Computed values

Task: estimate the r²SCAN+rVV10 result for a Pca2_1 HfO2 (111) slab in vacuum (10 cation layers) (polarization along c, per 45 Å² cell: 4 H2O on each side, 1 H⁺ removed from the positive side and added to the negative side) (remark: not checked against measurements; some molecules are loosely bound and turn easily; sensitive to the arrangement of H).
Answer: ΔE_vac (P+ surface minus P− surface) 1.32 eV and ionisation energy minus that of the adsorbate-free film (taken from the bulk valence band edge, mean of both sides) -1.66 eV